First-principles data

With G0W0@ωB97X-D3(BJ)//ωB97X-D3(BJ), we obtain for gaseous (CF3)2CHOH (name: hexafluoroisopropanol) (remark: not checked against measurements) a binding energy of occupied level 12 (counted from the highest, with levels of like energy grouped) of 20.2 eV, a binding energy of occupied level 13 (counted from the highest, with levels of like energy grouped) of 20.4 eV, a binding energy of occupied level 14 (counted from the highest, with levels of like energy grouped) of 20.9 eV, a binding energy of occupied level 15 (counted from the highest, with levels of like energy grouped) of 21.2 eV, a binding energy of occupied level 16 (counted from the highest, with levels of like energy grouped) of 23.1 eV and a binding energy of occupied level 17 (counted from the highest, with levels of like energy grouped) of 24.4 eV. Calculations on gaseous n-C3F7OCH3 (name: heptafluoropropyl methyl ether) with G0W0@ωB97X-D3(BJ)//ωB97X-D3(BJ) (remark: not checked against measurements) yield a binding energy of occupied level 12 (counted from the highest, with levels of like energy grouped) of 20.3 eV, a binding energy of occupied level 13 (counted from the highest, with levels of like energy grouped) of 21.1 eV, a binding energy of occupied level 14 (counted from the highest, with levels of like energy grouped) of 21.3 eV, a binding energy of occupied level 15 (counted from the highest, with levels of like energy grouped) of 22.5 eV, a binding energy of occupied level 16 (counted from the highest, with levels of like energy grouped) of 23.5 eV and a binding energy of occupied level 17 (counted from the highest, with levels of like energy grouped) of 25.0 eV.